Computed values

Q: What does optB88-vdW give for Ba4ZnBi5 (space group C2/m)?
A: The calculated bandgap energy is 0.00 eV.

Q: What does DFT-PBEsol give for Sc2GaAlN4 (space group P4/mmm, #123) (+1.2% biaxial strain in the (001) plane)?
A: The calculated bandgap energy is 0.40 eV.

Task: estimate the DFT-PBEsol result for Be3CdZn2Se6 (space group P3m1, #156).
Answer: calculated bandgap energy 1.32 eV

Task: estimate the GFN1-xTB (tight binding) result for PbTi2O5 (space group Pmmn, #59) (at 3 GPa).
Answer: calculated bandgap energy 1.46 eV

Task: estimate the DD-RSH-CAM result for KAgZn3O4 (space group Cm, #8).
Answer: calculated bandgap energy 2.98 eV

Q: What does Hartree-Fock give for TiGeO4 (space group I-4m2, #119)?
A: The calculated bandgap energy is 13.51 eV.

Task: estimate the DFT-HSE06 result for CdFeSn (space group P4/nmm, #129).
Answer: calculated bandgap energy 0.00 eV

Task: estimate the DFT-HSE06 result for Ba2SrCaO4 (space group P2/m, #10) (+3.6% shear strain between [100] and [010]).
Answer: calculated bandgap energy 3.59 eV

Task: estimate the HISS result for BP (boron phosphide) (space group P-6m2, #187) (-3% uniaxial strain along [1-100]).
Answer: calculated bandgap energy 1.21 eV
As measured, unstrained BP (F-43m) has a band gap of 2.0 eV (298 K).

Q: What does evGW0@r2SCAN give for NaCuC2 (space group P4/mmm, #123) (+0.5% uniaxial strain along [100])?
A: The calculated bandgap energy is 2.25 eV.

Task: estimate the HSEsol+SOC result for HfTaNbIr (space group F-43m, #216).
Answer: calculated bandgap energy 0.00 eV

Task: estimate the PBE0 result for SrAgSCl (space group P4/nmm, #129) (+2.4% uniaxial strain along [001], other dimensions held).
Answer: calculated bandgap energy 2.83 eV

Q: What does DFT-HSE06 give for CsKNa2S2 (space group P4mm, #99)?
A: The calculated bandgap energy is 3.33 eV.

Q: What does GW (G0W0 from HSE06) give for Zn2STe (space group P3m1, #156) (+1% uniaxial strain along [11-20])?
A: The calculated bandgap energy is 1.72 eV.
As measured, unstrained ZnS0.5Te0.5 (alloy) has a band gap of 2.36 eV.

Task: estimate the DFT-PBEsol result for Pb7CdTe8 (space group Pmmm, #47).
Answer: calculated bandgap energy 0.38 eV

Task: estimate the DFT-HSE06 result for CsCdSbCl6 (space group P312).
Answer: calculated bandgap energy 4.36 eV